Simulation summary

InAl2P2Sb (P3m1), (11-20) surface, 6.1 Å film
functional: DFT (PBEsol)
remark: doubtful: the gap is so narrow that the bands may be crossed or inverted
calculated E_g: 0.1 eV

Mg5CuO6 (C2/m), Ag substituting for Cu, 1 in 4
functional: HISS
calculated ε(lowest unoccupied) − ε(highest occupied): 3.018 eV
largest atomic spin magnetic moment: 0.791 μ_B

Y2PdGe2 (P4/mbm)
functional: r²SCAN+SOC
enthalpy of formation: -1.0 eV atom⁻¹

Hf2VSe3Te3 (Cm), sheet, 1 layer
functional: rVV10
density of electronic states g(E) within roughly 0.2 eV on either side of the Fermi level: 0.484 states/eV per atom
spin polarisation in the vicinity of the Fermi level: 72.47 %
largest atomic spin magnetic moment: 1.482 μ_B